Calculated properties

1. tetragonal CaLaIn2 in P4/mmm, No. 123: r²SCAN plasma frequency 4.04 eV, rms Fermi velocity 5.99 ×10⁵ m/s, resistivity times mean free path 19.1 ×10⁻¹⁶ Ω m², lowest plasma frequency 3.68 eV, highest plasma frequency 4.68 eV, resistivity times mean free path along best axis 14.4 ×10⁻¹⁶ Ω m²
2. orthorhombic PdAsS in Pmn21, No. 31: r²SCAN mean Bader basin volume (Pd) 16.7 Å³, mean Bader basin volume (As) 18.3 Å³, mean Bader basin volume (S) 20.4 Å³
3. Sc2FeRh9 in P4/mmm: r²SCAN magnetisation 0.29 T, spin polarisation at Fermi level -19 %
4. monoclinic La3AuGa3 in C2/m, No. 12: r²SCAN electrons per atom (filled shells, Ga 4s) 1.2, band centre from the Fermi level (filled shells, Ga 4s) -6.02 eV, electrons per atom (filled shells, Ga 4p) 2.2, band centre from the Fermi level (filled shells, Ga 4p) -1.69 eV